| compound | system | method | remark | result |
|---|---|---|---|---|
| single gas-phase pair of neutral In and Re atoms | lowest electronic state found, relative to the separate atoms | scalar-relativistic ωB97M-V | not checked against measurements; lacks spin-orbit coupling, which matters here | pair potential V(r) at r = 1.1 Å 180.2 eV; pair potential V(r) at r = 1.2 Å 118.4 eV; pair potential V(r) at r = 1.3 Å 78.52 eV; pair potential V(r) at r = 1.4 Å 52.57 eV; pair potential V(r) at r = 1.5 Å 35.16 eV; pair potential V(r) at r = 1.6 Å 23.40 eV |
| single gas-phase pair of neutral Al and Pt atoms | lowest electronic state found, relative to the separate atoms | scalar-relativistic LDA | not checked against measurements | pair potential V(r) at r = 0.25 Å 9494.5 eV; pair potential V(r) at r = 0.3 Å 6069.1 eV; pair potential V(r) at r = 0.35 Å 4077.9 eV; pair potential V(r) at r = 0.4 Å 2842.5 eV; pair potential V(r) at r = 0.45 Å 2024.3 eV; pair potential V(r) at r = 0.5 Å 1464.6 eV |
| single gas-phase pair of neutral Al and As atoms | lowest electronic state found, relative to the separate atoms | scalar-relativistic MP2 | not checked against measurements | pair potential V(r) at r = 1.8 Å 0.249 eV; pair potential V(r) at r = 2 Å -1.175 eV; pair potential V(r) at r = 2.2 Å -1.749 eV |
| single gas-phase pair of neutral Xe and Bi atoms | lowest electronic state found, relative to the separate atoms | scalar-relativistic PBE0 | not checked against measurements; lacks spin-orbit coupling, which matters here | pair potential V(r) at r = 3.25 Å 0.381 eV; pair potential V(r) at r = 3.5 Å 0.171 eV; pair potential V(r) at r = 3.75 Å 0.072 eV; pair potential V(r) at r = 4 Å 0.026 eV |
| single gas-phase pair of neutral Co and Pb atoms | lowest electronic state found, relative to the separate atoms | scalar-relativistic r2SCAN | not checked against measurements; r2SCAN's free Co atom has a configuration that isn't the lowest in CCSD(T); lacks spin-orbit coupling, which matters here | pair potential V(r) at r = 1 Å 189.3 eV; pair potential V(r) at r = 1.1 Å 121.5 eV; pair potential V(r) at r = 1.2 Å 78.14 eV; pair potential V(r) at r = 1.3 Å 50.04 eV; pair potential V(r) at r = 1.4 Å 31.99 eV; pair potential V(r) at r = 1.5 Å 20.06 eV |
| single gas-phase pair of neutral Nb and In atoms | lowest electronic state found, relative to the separate atoms | scalar-relativistic PBE0 | not checked against measurements | pair potential V(r) at r = 2.4 Å -1.121 eV |
| single gas-phase pair of neutral Mn and Rb atoms | lowest electronic state found, relative to the separate atoms | scalar-relativistic ωB97M-V | not checked against measurements | pair potential V(r) at r = 1.2 Å 50.74 eV; pair potential V(r) at r = 1.3 Å 33.88 eV; pair potential V(r) at r = 1.4 Å 22.95 eV; pair potential V(r) at r = 1.5 Å 15.83 eV; pair potential V(r) at r = 1.6 Å 11.21 eV; pair potential V(r) at r = 1.8 Å 6.023 eV |
| single gas-phase pair of neutral Ca and Ru atoms | lowest electronic state found, relative to the separate atoms | scalar-relativistic PBE0 | not checked against measurements | pair potential V(r) at r = 0.25 Å 9221.4 eV; pair potential V(r) at r = 0.3 Å 6140.2 eV; pair potential V(r) at r = 0.35 Å 4178.9 eV; pair potential V(r) at r = 0.4 Å 2901.8 eV; pair potential V(r) at r = 0.45 Å 2085.2 eV; pair potential V(r) at r = 0.5 Å 1536.9 eV |
| single gas-phase pair of neutral Cr and Ru atoms | lowest electronic state found, relative to the separate atoms | scalar-relativistic CCSD(T) | not checked against measurements | pair potential V(r) at r = 2 Å -1.629 eV |
| single gas-phase pair of neutral Be and Ca atoms | lowest electronic state found, relative to the separate atoms | scalar-relativistic MP2 | not checked against measurements | pair potential V(r) at r = 0.7 Å 102.1 eV; pair potential V(r) at r = 0.8 Å 66.90 eV; pair potential V(r) at r = 0.9 Å 43.71 eV; pair potential V(r) at r = 1 Å 28.99 eV; pair potential V(r) at r = 1.1 Å 19.91 eV; pair potential V(r) at r = 2 Å 2.633 eV |
| single gas-phase pair of neutral Cd and In atoms | lowest electronic state found, relative to the separate atoms | scalar-relativistic MP2 | not checked against measurements | pair potential V(r) at r = 2.8 Å -0.059 eV |
| an isolated pair of neutral Hf and Au atoms | lowest electronic state found, relative to the separate atoms | scalar-relativistic LDA | not checked against measurements | pair potential V(r) at r = 0.45 Å 7504.2 eV; pair potential V(r) at r = 0.5 Å 5277.6 eV; pair potential V(r) at r = 0.6 Å 2667.8 eV; pair potential V(r) at r = 0.7 Å 1456.3 eV; pair potential V(r) at r = 0.8 Å 830.4 eV; pair potential V(r) at r = 0.9 Å 487.7 eV |
| an isolated pair of neutral Cu and Y atoms | lowest electronic state found, relative to the separate atoms | scalar-relativistic MP2 | not checked against measurements; less sure, as one determinant describes the pair poorly | pair potential V(r) at r = 1.5 Å 10.67 eV; pair potential V(r) at r = 1.6 Å 6.451 eV |
| an isolated pair of neutral Ru and Tl atoms | lowest electronic state found, relative to the separate atoms | scalar-relativistic r2SCAN | not checked against measurements | pair potential V(r) at r = 0.9 Å 459.1 eV; pair potential V(r) at r = 1 Å 288.6 eV |
| an isolated pair of neutral Ar and Co atoms | lowest electronic state found, relative to the separate atoms | scalar-relativistic LDA | not checked against measurements | pair potential V(r) at r = 0.5 Å 928.0 eV; pair potential V(r) at r = 0.6 Å 517.4 eV; pair potential V(r) at r = 0.7 Å 281.1 eV; pair potential V(r) at r = 0.8 Å 159.9 eV; pair potential V(r) at r = 0.9 Å 96.55 eV; pair potential V(r) at r = 1 Å 61.37 eV |
| single gas-phase pair of neutral He and Ta atoms | lowest electronic state found, relative to the separate atoms | scalar-relativistic Hartree-Fock | not checked against measurements; lacks spin-orbit coupling, which matters here | pair potential V(r) at r = 2 Å 0.538 eV; pair potential V(r) at r = 2.2 Å 0.429 eV; pair potential V(r) at r = 2.4 Å 0.374 eV; pair potential V(r) at r = 2.6 Å 0.278 eV; pair potential V(r) at r = 2.8 Å 0.196 eV; pair potential V(r) at r = 3 Å 0.135 eV |
| an isolated pair of neutral C and Sc atoms | lowest electronic state found, relative to the separate atoms | scalar-relativistic CCSD(T) | not checked against measurements | pair potential V(r) at r = 0.8 Å 62.31 eV; pair potential V(r) at r = 0.9 Å 35.14 eV; pair potential V(r) at r = 1 Å 19.67 eV; pair potential V(r) at r = 1.1 Å 10.64 eV; pair potential V(r) at r = 1.2 Å 5.359 eV; pair potential V(r) at r = 1.3 Å 2.111 eV |
| an isolated pair of neutral As and Bi atoms | lowest electronic state found, relative to the separate atoms | scalar-relativistic ωB97M-V | not checked against measurements | pair potential V(r) at r = 0.35 Å 9425.0 eV; pair potential V(r) at r = 0.4 Å 6518.8 eV; pair potential V(r) at r = 0.45 Å 4608.1 eV; pair potential V(r) at r = 0.5 Å 3287.5 eV; pair potential V(r) at r = 0.6 Å 1764.7 eV; pair potential V(r) at r = 0.7 Å 1023.9 eV |
| single gas-phase pair of neutral Sn and Os atoms | lowest electronic state found, relative to the separate atoms | scalar-relativistic r2SCAN | not checked against measurements | pair potential V(r) at r = 0.9 Å 464.1 eV; pair potential V(r) at r = 1 Å 293.1 eV |
| single gas-phase pair of neutral W and Re atoms | lowest electronic state found, relative to the separate atoms | scalar-relativistic r2SCAN | not checked against measurements; lacks spin-orbit coupling, which matters here | pair potential V(r) at r = 1.1 Å 159.7 eV; pair potential V(r) at r = 1.2 Å 94.26 eV; pair potential V(r) at r = 1.3 Å 54.28 eV; pair potential V(r) at r = 1.4 Å 29.80 eV; pair potential V(r) at r = 1.5 Å 14.93 eV; pair potential V(r) at r = 1.6 Å 6.085 eV |
| an isolated pair of neutral B and Zn atoms | lowest electronic state found, relative to the separate atoms | scalar-relativistic MP2 | not checked against measurements | pair potential V(r) at r = 0.8 Å 61.93 eV; pair potential V(r) at r = 0.9 Å 39.19 eV; pair potential V(r) at r = 1 Å 25.48 eV; pair potential V(r) at r = 1.1 Å 16.67 eV; pair potential V(r) at r = 1.2 Å 10.83 eV; pair potential V(r) at r = 1.3 Å 6.914 eV |
| single gas-phase pair of neutral Cd and Tl atoms | lowest electronic state found, relative to the separate atoms | scalar-relativistic ωB97M-V | not checked against measurements; lacks spin-orbit coupling, which matters here | pair potential V(r) at r = 1.2 Å 143.8 eV; pair potential V(r) at r = 1.3 Å 94.47 eV; pair potential V(r) at r = 1.4 Å 62.16 eV; pair potential V(r) at r = 1.5 Å 41.18 eV; pair potential V(r) at r = 1.6 Å 27.22 eV; pair potential V(r) at r = 1.8 Å 11.90 eV |
| single gas-phase pair of neutral Cu and Kr atoms | lowest electronic state found, relative to the separate atoms | scalar-relativistic Hartree-Fock | not checked against measurements | pair potential V(r) at r = 0.25 Å 10613.0 eV; pair potential V(r) at r = 0.3 Å 6971.6 eV; pair potential V(r) at r = 0.35 Å 4608.1 eV; pair potential V(r) at r = 0.4 Å 3187.3 eV; pair potential V(r) at r = 0.45 Å 2297.1 eV; pair potential V(r) at r = 0.5 Å 1676.1 eV |
| an isolated pair of neutral Zn and Ge atoms | lowest electronic state found, relative to the separate atoms | scalar-relativistic Hartree-Fock | not checked against measurements | pair potential V(r) at r = 0.6 Å 839.4 eV; pair potential V(r) at r = 0.7 Å 485.3 eV; pair potential V(r) at r = 0.8 Å 293.7 eV; pair potential V(r) at r = 0.9 Å 172.7 eV; pair potential V(r) at r = 1 Å 102.9 eV; pair potential V(r) at r = 1.1 Å 63.74 eV |